Calculated properties

Calculations on VIr2Zn in P4/mmm with r²SCAN yield an average partial charge on vanadium by Bader partitioning of 1.33 e, an average partial charge on iridium by Bader partitioning of -0.93 e and an average partial charge on zinc by Bader partitioning of 0.53 e. With r²SCAN, we obtain for Ag3 F8 Pd1 in C222 an average partial charge on silver by Bader partitioning of 0.99 e, an average partial charge on palladium by Bader partitioning of 1.85 e and an average partial charge on fluorine by Bader partitioning of -0.60 e. With r²SCAN, we obtain for Ag1 Cu4 La2 Sn3 in P-4m2 an average partial charge on lanthanum by Bader partitioning of 1.53 e, an average partial charge on copper by Bader partitioning of -0.38 e, an average partial charge on silver by Bader partitioning of -0.37 e and an average partial charge on tin by Bader partitioning of -0.39 e. With r²SCAN, we obtain for Al3 Ho1 in R-3m an average partial charge on holmium by Bader partitioning of 1.21 e and an average partial charge on aluminum by Bader partitioning of -0.40 e. Calculations on Zr4Ru7As6 in Im-3m with r²SCAN yield an average partial charge on zirconium by Bader partitioning of 1.75 e, an average partial charge on ruthenium by Bader partitioning of -0.46 e and an average partial charge on arsenic by Bader partitioning of -0.63 e. Calculations on YIr6B5 in C2/m with r²SCAN yield an average partial charge on yttrium by Bader partitioning of 1.88 e, an average partial charge on iridium by Bader partitioning of -0.54 e and an average partial charge on boron by Bader partitioning of 0.27 e. With r²SCAN, we obtain for Al1 Pd1 Sr1 in Pnma an average partial charge on strontium by Bader partitioning of 1.30 e, an average partial charge on palladium by Bader partitioning of -2.09 e and an average partial charge on aluminum by Bader partitioning of 0.79 e. With r²SCAN, we obtain for Al2 Ge4 Sc3 in C2/m an average partial charge on scandium by Bader partitioning of 1.52 e, an average partial charge on aluminum by Bader partitioning of 1.50 e and an average partial charge on germanium by Bader partitioning of -1.89 e. Calculations on Ag1 F6 Pb1 Sc1 in P-31c with r²SCAN yield an average partial charge on silver by Bader partitioning of 0.79 e, an average partial charge on lead by Bader partitioning of 1.66 e, an average partial charge on scandium by Bader partitioning of 2.25 e and an average partial charge on fluorine by Bader partitioning of -0.78 e. With r²SCAN, we obtain for Am2 O7 Sc1 Ta1 in Imma an average partial charge on scandium by Bader partitioning of 2.13 e, an average partial charge on americium by Bader partitioning of 2.09 e, an average partial charge on tantalum by Bader partitioning of 3.04 e and an average partial charge on oxygen by Bader partitioning of -1.34 e. With r²SCAN, we obtain for Pd3 Si5 Sr2 in Ibam an average partial charge on strontium by Bader partitioning of 1.36 e, an average partial charge on palladium by Bader partitioning of -0.93 e and an average partial charge on silicon by Bader partitioning of 0.01 e. With r²SCAN, we obtain for Al8 La1 Mn4 in I4/mmm an average partial charge on lanthanum by Bader partitioning of 1.26 e, an average partial charge on manganese by Bader partitioning of -0.84 e and an average partial charge on aluminum by Bader partitioning of 0.26 e. With r²SCAN, we obtain for Ga1 Pd3 Sr6 in P2$_1$/m an average partial charge on strontium by Bader partitioning of 1.17 e, an average partial charge on palladium by Bader partitioning of -1.84 e and an average partial charge on gallium by Bader partitioning of -1.49 e. With r²SCAN, we obtain for LaCuW2O8 in P-1 an average partial charge on lanthanum by Bader partitioning of 2.30 e, an average partial charge on copper by Bader partitioning of 0.82 e, an average partial charge on tungsten by Bader partitioning of 3.05 e and an average partial charge on oxygen by Bader partitioning of -1.15 e. Calculations on BaMg9Ag2 in I41/amd with r²SCAN yield an average partial charge on barium by Bader partitioning of 1.10 e, an average partial charge on magnesium by Bader partitioning of 0.79 e and an average partial charge on silver by Bader partitioning of -4.11 e. Calculations on C1 In1 Ru1 Y2 in P4/mmm with r²SCAN yield an average partial charge on yttrium by Bader partitioning of 1.66 e, an average partial charge on ruthenium by Bader partitioning of -0.58 e, an average partial charge on indium by Bader partitioning of -1.16 e and an average partial charge on carbon by Bader partitioning of -1.58 e.